First-principles data

| crystal | symmetry | case | theory | remark | result |
|---|---|---|---|---|---|
| monoclinic ZnCu2SiTeSe3 | No. 8 | hole-type charge carriers | r2SCAN+SOC | The undoped crystal's own electrons and holes change the coefficient by 10 μV/K or more up to 10¹⁸ per cm³ at 600 K and up to 10¹⁹ at 900 K, and the second set's often at heavier doping and lower temperature too. Those values, of which some even have their sign reversed, hang on the gap, and on giving electrons and holes the same relaxation time. r2SCAN usually makes a gap too narrow. HSE06 gives these bands a gap of 1.27 eV | maximum S²σ/τ at 300 K 16 ×10¹⁰ W/(m K² s); maximum S²σ/τ at 600 K 42 ×10¹⁰ W/(m K² s); maximum S²σ/τ at 900 K 65 ×10¹⁰ W/(m K² s) |
| trigonal Hg7Rb2 | No. 164 | - | r²SCAN | - | Tc with μ* = 0.10 2.0 K; Tc with μ* = 0.16 1.3 K |
| triclinic In3AuO6 | No. 2 | at T = 600 K | r²SCAN | - | lattice thermal conductivity (κl) along [100] 4.0 W/mK; b-direction phonon thermal conductivity kph 4.2 W/mK; c-axis lattice thermal conductivity 3.1 W/mK |
| BaGa2SiSe6 | P1 | - | r2SCAN+rVV10 | - | average self-force constant of Ba 28 N/m; average self-force constant of Ga 165 N/m; average self-force constant of Si 256 N/m; average self-force constant of Se 130 N/m |